Compound  Case  Theory  Remark  E<sub>vac</sub> − E<sub>CBM</sub> [eV]
ZrSnSe<sub>4</sub>  sheet, isotropic in-plane strain of +0.75%  DFT (r2SCAN)  -  6.2
Pb<sub>2</sub>Sn<sub>2</sub>I<sub>7</sub>Br  sheet, isotropic in-plane strain of +4%  DFT (r2SCAN)  doubtful  4.2